Simulation summary

rhombohedral Rb3C6F2 (space group R-3m, no. 166) was studied in r²SCAN, where its net magnetization equals 0.00 Bohr magnetons per atom.